Sc₃N₂S (P6₃/mmc, No. 194) by r2SCAN → resistivity × MFP, worst axis 476 ×10⁻¹⁶ Ω m²
Pd₃MgLa₂Si₄ (P4̄m2, No. 115) by r2SCAN → resistivity × MFP, worst axis 39.3 ×10⁻¹⁶ Ω m²
Rh2AuGa (P4/mmm) by r2SCAN → resistivity × MFP, worst axis 14.3 ×10⁻¹⁶ Ω m²
V4As2N (Pbam) by r2SCAN → resistivity × MFP, worst axis 19.2 ×10⁻¹⁶ Ω m², spin polarization of the current -16 %
SrLaIn6 (P4/mmm) by r2SCAN → resistivity × MFP, worst axis 13.6 ×10⁻¹⁶ Ω m²
SrCoAl4 (Pmma) by r2SCAN → resistivity × MFP, worst axis 26.9 ×10⁻¹⁶ Ω m²
V3MoCr2 (P4/mmm) by r2SCAN → resistivity × MFP, worst axis 21.8 ×10⁻¹⁶ Ω m²
ZnV₂C (R3m, No. 160) by r2SCAN → resistivity × MFP, worst axis 31.7 ×10⁻¹⁶ Ω m²